Crystal	Space group	System	Theory	Remark	Axial ¹⁸⁹Os hyperfine coupling b (A∥ = a + 2b) [MHz]
alpha-Al₂O₃	R3̄c	osmium-on-aluminum substitution (Os_Al), charge +1, spin 1, about C1 symmetry, nucleus: Os with 6 O at 1.94 to 2.02 Å, part of the defect and with the most spin	r²SCAN on HSE06 geometries	transition-metal guests' couplings missed their lab check; not fully relaxed; the orbital term is left out, and may be large; the isotropic part lacks core polarization; in a test radical the isotropic part was over 25% off the all-electron value	39.3